DFT results

Compound; Space group; Theory; Result
Hf2MnZn6; P-3m1; DFT (r2SCAN); ρλ along the worst axis 25.4 ×10⁻¹⁶ Ω m²
Ce2UNpN4; P2/m; DFT (r2SCAN); ρλ along the worst axis 38.8 ×10⁻¹⁶ Ω m²
Sc5Co4In; P4/mmm; DFT (r2SCAN); "ρλ along the worst axis 37.0 ×10⁻¹⁶ Ω m²; transport spin polarization P_t 72 %"
CrMnCo2; P4/mmm; DFT (r2SCAN); "ρλ along the worst axis 11.8 ×10⁻¹⁶ Ω m²; transport spin polarization P_t 72 %"
Ca4AuIn3; P4/mmm; DFT (r2SCAN); ρλ along the worst axis 19.4 ×10⁻¹⁶ Ω m²
Hf2ZrPt2; P4/mbm; DFT (r2SCAN); ρλ along the worst axis 23.7 ×10⁻¹⁶ Ω m²
FePt4; I4/m; DFT (r2SCAN); "ρλ along the worst axis 10.3 ×10⁻¹⁶ Ω m²; transport spin polarization P_t 14 %"
Y5Ge3; I4/mcm; DFT (r2SCAN); "ρλ along the worst axis 43.4 ×10⁻¹⁶ Ω m²; transport spin polarization P_t 11 %"